Computed values

Compound  System  Functional  Remark  Result
wurtzite aluminum nitride  Ca-on-Al substitution adjacent to a Ti-on-Al substitution, charge +1, spin 1/2, about C1 symmetry, nucleus: N with 4 Al at 1.85 to 1.90 Å, 2.77 Å from the atom with the most spin  PBEsol on HSE06 geometries  -  a_iso(¹⁴N) 2.17 MHz; axial part b of the ¹⁴N hyperfine interaction (A∥ = a_iso + 2b) 4.10 MHz; ¹⁴N nuclear quadrupole coupling constant -0.12 MHz; ∫(ρ↑ − ρ↓) dV over the atom's Voronoi cell 0.076 electrons
wurtzite gallium nitride  Fe-on-Ga substitution adjacent to a N self-interstitial, charge +1, spin 5/2, about C1 symmetry, nucleus: N with 1 N at 1.25 Å, 2 Ga at 2.01 to 2.09 Å and 1 Fe at 2.03 Å, part of the defect, 2.03 Å from the atom with the most spin  r²SCAN on HSE06 geometries  a state with opposed spins is lower; not HSE06's ground state; in a test radical the isotropic part was over 25% off the all-electron value  a_iso(¹⁴N) 3.91 MHz; axial part b of the ¹⁴N hyperfine interaction (A∥ = a_iso + 2b) 3.37 MHz
cubic boron nitride  C-on-N substitution adjacent to an O-on-N substitution, charge +1, spin 1/2, about C1 symmetry, nucleus: N with 4 B at 1.56 to 1.59 Å, 2.5 Å from the atom with the most spin  HSE06  -  a_iso(¹⁴N) 7.60 MHz; axial part b of the ¹⁴N hyperfine interaction (A∥ = a_iso + 2b) 4.01 MHz; ¹⁴N nuclear quadrupole coupling constant 0.49 MHz; asymmetry of the EFG tensor 0.23; ∫(ρ↑ − ρ↓) dV over the atom's Voronoi cell 0.063 electrons; site-projected net spin of s character (PAW sphere) 0.004 electrons
beta-silicon nitride  Rh-on-Si substitution, charge -2, spin 3/2, about Cs symmetry, nucleus: N with 3 Si at 1.71 to 1.74 Å, 4.53 Å from the atom with the most spin  DD-PBE0 on HSE06 geometries  -  a_iso(¹⁴N) 1.24 MHz; axial part b of the ¹⁴N hyperfine interaction (A∥ = a_iso + 2b) 0.22 MHz; ¹⁴N nuclear quadrupole coupling constant -2.36 MHz; ∫(ρ↑ − ρ↓) dV over the atom's Voronoi cell 0.012 electrons